Simulation summary

Q: What does BEEF-vdW give for ordered W0.5Mo0.5Pt [Cmmm]?
A: The polycrystalline transverse sound velocity is 2.809 km s⁻¹ and the elastic Debye temperature θD is 372.6 K.

Task: estimate the PBEsol result for In2CS [P-4m2].
Answer: lowest optical phonon frequency at Γ (imaginary shown as negative) 97.58 cm-1

Q: What does BEEF-vdW give for LaY5Bi6 [C2/m] (remark: doubtful: it includes the strain energy of another functional's geometry)?
A: The formation energy is -0.87 eV atom⁻¹.

Task: estimate the MACE-MPA-0 (machine-learned potential) result for Y2Ni3MnGe4 [P-4m2].
Answer: GH 42.89 GPa, polycrystalline Young's modulus (Hill) 112.2 GPa, elastic stiffness constant C11 148.3 GPa, elastic stiffness constant C12 61.18 GPa, elastic stiffness constant C13 79.44 GPa and elastic stiffness constant C33 138.6 GPa

Task: estimate the r2SCAN result for Mn2Fe5Zn [I4/mmm] (remark: doubtful: it relaxed to a cell whose proportions differ from the given one's by over 8%).
Answer: polycrystalline transverse sound velocity 2.771 km s⁻¹ and elastic Debye temperature θD 395.8 K

Q: What does TASK give for post-perovskite MgGeO3 [Cmcm]?
A: The effective mass of electrons is 0.36 mₑ.

Q: What does r2SCAN+rVV10 give for Pb4Cd2O4BrCl3 [P1] (under biaxial strain of -0.75% in the (010) plane)?
A: The V/N is 21.6 Å^3/atom.

Q: What does PET-MAD-S 1.6 (machine-learned potential) give for ordered Si0.5Ge0.2Sn0.3 [Imm2]?
A: The V/N is 24.8 Å^3/atom.